Simulation summary

Cu3FeS8 (copper iron sulfide) (R-3) | r2SCAN | intraband plasma frequency: 3.34 eV | r.m.s. Fermi speed: 4.26 ×10⁵ m/s | figure of merit ρ_0λ: 19.8 ×10⁻¹⁶ Ω m² | smallest principal plasma frequency: 3.24 eV | largest principal value of ω_p: 3.39 eV | product of resistivity and electron mean free path along the most favourable axis: 19.4 ×10⁻¹⁶ Ω m²
ScTeCl (Pmmn) | r2SCAN+rVV10 | Cl-site V_zz: -5.45 ×10²¹ V/m² | η of the EFG at Cl: 0.59 | modulus of the chlorine nuclear quadrupole coupling e²Qq/h: 10.8 MHz | highest NQR transition frequency for Cl: 5.68 MHz
Ca4PdCu3 intermetallic (Pmm2) | r2SCAN | bulk modulus: 43 GPa
Mn5Co6Al intermetallic (Cmmm) | r2SCAN | net magnetization: 1.67 μB/atom
La8Zn2Al intermetallic (C2/m) | r2SCAN | 450 nm reflectance: 67 % | 550 nm reflectance: 67 % | 633 nm reflectance: 67 % | 650 nm reflectance: 67 %
Ca2Ta2O7 (calcium pyrotantalate) (Cmcm) | r2SCAN | band gap pressure coefficient: 14.7 meV/GPa | computed change in band gap per unit volumetric strain: -2.16 eV | computed dE_g^dir/d ln V: -1.80 eV | bulk modulus −V(∂P/∂V): 147 GPa
SrPdCuSn2 intermetallic (I-4m2) | r2SCAN | interband ε_2 at 0.5 eV: 42 | interband ε_2 at 0.75 eV: 15 | interband ε_2 at 1 eV: 13 | interband ε_2 at 1.25 eV: 11 | interband ε_2 at 1.5 eV: 10 | interband ε_2 at 2 eV: 6.8
GaIrO4 (gallium iridium oxide) (P2_1/c) | r2SCAN | bulk modulus: 236 GPa
CsK3Cu2P2 (cesium potassium copper phosphide) (Pm) | r2SCAN + spin-orbit coupling | VB spin splitting: 0.00 meV | CB spin splitting: 0.00 meV | spin-splitting parameter α of the conduction band: 0.08 eV Å
Cs2CoCrS4 (Fddd) | r2SCAN | mean combined spin moment of each Co atom and the polarization it induces: 2.61 μ_B | mean combined spin moment of each Cr atom and the polarization it induces: 1.61 μ_B
BeS (beryllium monosulfide) (P6_3mc) | HSE06 | computed VBM–CBM gap: 4.20 eV; vs measured: BeS (F-43m): band gap 5.5 eV
Hf6Co5Pt intermetallic (Cmmm) | r2SCAN | net magnetization: 0.52 μB/atom
BaPtIrO6 (barium platinum iridium oxide) (P312) | r2SCAN | absolute value of the spin moment μ_S at the Ir site (SOC included): 0.88 μ_B | absolute value of the spin moment μ_S at the O site (SOC included): 0.18 μ_B
Co2PdTe6 (cobalt palladium telluride) (P-31m) | r2SCAN+rVV10 | 3d-projected electron count per Co site in the occupied bands: 8.0 | E_F-referenced center of mass of the occupied Co 3d partial DOS: -1.69 eV | 4d-projected electron count per Pd site in the occupied bands: 9.1 | E_F-referenced center of mass of the occupied Pd 4d partial DOS: -3.78 eV | 5s-projected electron count per Te site in the occupied bands: 1.9 | E_F-referenced center of mass of the occupied Te 5s partial DOS: -11.58 eV
PdRe2O8 (P-3) | r2SCAN+rVV10 | elastic stiffness constant C15: -1.3 GPa
Sr3CaCu (Pm-3m) | r2SCAN | interband ε_2 at 3 eV: 2.9 | interband ε_2 at 5 eV: 1.8
Mn2CrS6 (manganese chromium sulfide) (C2/m) | r2SCAN+rVV10 | N_3d(E_F) of Mn in states/(eV·Mn atom): 0.048 | N_3d(E_F) of Cr in states/(eV·Cr atom): 0.51 | N_3p(E_F) of S in states/(eV·S atom): 0.33
Na3AuIn2 intermetallic (Fd-3m) | r2SCAN | density of states at the Fermi energy: 0.45 per eV per atom
cubic tricobalt tetraselenide | r2SCAN | shear modulus: 49.5 GPa | tensile modulus: 125 GPa | Poisson ratio: 0.27 | mass density: 6.58 g/cm3 | bulk modulus −V(∂P/∂V): 89.6 GPa | universal elastic anisotropy (A_U): 0.07; vs measured: density 6.17 g/cm³ (bornhardtite)
Mg2Ag6Al (P42/mnm) | r2SCAN | L* value: 88 | CIELAB a* (+ red, − green): 3 | CIE 1976 b* coordinate: 4 | chroma C*: 5
NaBaCr2F9 (sodium barium chromium fluoride) (P2_1/c) | r2SCAN+U | formation energy relative to the convex hull: 0.0 meV/atom | mass density: 4.24 g/cm3
FrOsF6 (francium osmium fluoride) (R-3m) | HSE06 | computed lowest direct bandgap: 3.83 eV
TmSc2In3Se6 (thulium scandium indium selenide) (C2/m) | r2SCAN+rVV10 | electron mass parallel to the b-axis: 0.72 m_e | m_e* at 2° from a: 0.73 m_e | electron effective mass at 2° from the normal to the ab plane: 5.6 m_e
YNiZn11 intermetallic (C2/m) | r2SCAN | 4d-projected electron count per Y site in the occupied bands: 3.0 | E_F-referenced center of mass of the occupied Y 4d partial DOS: -2.17 eV | 3d-projected electron count per Ni site in the occupied bands: 9.1 | E_F-referenced center of mass of the occupied Ni 3d partial DOS: -1.79 eV | 3d-projected electron count per Zn site in the occupied bands: 10 | E_F-referenced center of mass of the occupied Zn 3d partial DOS: -7.67 eV
FeNi2InN (iron nickel indium nitride) (P4/mmm) | r2SCAN | computed VBM–CBM gap: 0.00 eV
LaMoFe11 intermetallic (Imm2) | r2SCAN | density of states at the Fermi energy: 0.65 per eV per atom
Tl2MnCl2F2 (I4/mmm) | r2SCAN+U+rVV10 | formation energy relative to the convex hull: 28 meV/atom | mass density: 6.39 g/cm3 | formation energy with SOC: -1.843 eV per atom
LiThPt intermetallic (P4/nmm) | r2SCAN | 6d-projected electron count per Th site in the occupied bands: 2.9 | E_F-referenced center of mass of the occupied Th 6d partial DOS: -2.82 eV | 5f-projected electron count per Th site in the occupied bands: 0.6 | E_F-referenced center of mass of the occupied Th 5f partial DOS: -2.47 eV | 5d-projected electron count per Pt site in the occupied bands: 8.8 | E_F-referenced center of mass of the occupied Pt 5d partial DOS: -4.15 eV
Sr2VS4 (strontium vanadium sulfide) (Pnma) | r2SCAN | average QTAIM atomic volume of Sr: 19.6 Å³ | average QTAIM atomic volume of V: 10.0 Å³ | average QTAIM atomic volume of S: 30.9 Å³
CsNaTlSb (cesium sodium thallium antimonide) (R3m) | r2SCAN+rVV10 shifted to the HSE06 gap | ordinary refractive index at 589 nm: 4.59 | refractive index at 589 nm for light polarized along c: 3.13
ThMn12-type ZrFe12 | r2SCAN | average QTAIM atomic volume of Zr: 14.2 Å³ | average QTAIM atomic volume of Fe: 12.7 Å³
V4Ir5Zn intermetallic (P4/mmm) | r2SCAN | density of states at the Fermi energy: 0.64 per eV per atom